Calculated properties

alpha-Si3N4 in P31c, Cr on Si's site, on the 6c site with 4 N neighbours at a mean 1.74 Å
functional: HSE
r_min(Cr–N), charge state q = +1: 1.77 Å
off-center distance of the Cr dopant, charge state +1: 0.07 Å
r_min(Cr–N), charge state q = 0: 1.79 Å
off-center distance of the Cr dopant, charge state 0: 0.17 Å
r_min(Cr–N), charge state q = -1: 1.86 Å
off-center distance of the Cr dopant, charge state -1: 0.22 Å

monoclinic indium aluminum nitride InAl₇N₈ in Cm, Cr_In defect, atomically ordered alloy
functional: HSE
r_min(Cr–N), charge state q = -1: 2.03 Å
off-center distance of the Cr dopant, charge state -1: 0.05 Å